First-principles data

- β-Ga2O3, Ca–Ga complex (Ca_Ga–Ga_i), charge 0, on the Ga site with 6 O at 1.94 to 2.07 Å, atom: Ga with 4 O at 1.94 to 2.04 Å and 1 Ga at 2.25 Å, part of the defect: HSE06 ΔSCF on r2SCAN geometries (remark: such values missed their lab check, which had only other elements) Ga 2p binding energy minus its site-averaged value in the defect-free lattice -0.76 eV
- amorphous indium-gallium oxide (1:2 In:Ga), Ga atom (with a share of the trapped electrons; neighbours O at 1.85, 1.88 and 1.88 Å; nearest metal In at 2.54 Å; 2.83 Å from the defect) at an O vacancy holding one H (charge -1; as H on metal; the missing O was bonded to 3 In and 1 Ga; nearest metals Ga at 1.8 Å, In at 2.2 Å, In at 2.4 Å, In at 2.7 Å and Ga at 2.8 Å): r2SCAN ΔSCF (remark: not checked against measurements; a learned potential made the glass; metals trap two of the electrons, and in HSE06 such forms are almost never as stable as charge +1; includes a lasting rearrangement of the glass; without the cell's charged background, about 0.2 eV higher per unit of positive charge) Ga 2p BE shift vs. mean Ga BE of the defect-free film -0.67 eV
- amorphous indium-gallium oxide (1:5 In:Ga), Ga atom (neighbours O at 1.82, 1.84, 1.85 and 1.87 Å; nearest metal In at 3.11 Å; 2.11 Å from the defect) at an O vacancy (charge +2; the missing O was bonded to 4 Ga; nearest metals Ga at 2.1 Å, Ga at 2.3 Å, Ga at 2.4 Å, Ga at 2.7 Å and Ga at 3.1 Å): r2SCAN ΔSCF (remark: not checked against measurements; a learned potential made the glass; includes a lasting rearrangement of the glass; without the cell's charged background, about 0.2 eV higher per unit of positive charge) Ga 2p BE shift vs. mean Ga BE of the defect-free film 0.59 eV
- amorphous gallium-zinc oxide (5:1 Ga:Zn), Ga atom (neighbours O at 1.85, 1.87 and 1.92 Å; H at 1.60 Å; nearest metal Ga at 2.80 Å; 1.6 Å from the defect) at an O vacancy holding one H (charge -1; as H on metal; the missing O was bonded to 3 Ga; nearest metals Ga at 1.5 Å, Ga at 1.5 Å, Ga at 1.8 Å, Ga at 3.3 Å and Ga at 3.5 Å): r2SCAN ΔSCF (remark: not checked against measurements; a learned potential made the glass; metals trap two of the electrons; without the cell's charged background, about 0.2 eV higher per unit of positive charge) Ga 2p BE shift vs. mean Ga BE of the defect-free film -0.32 eV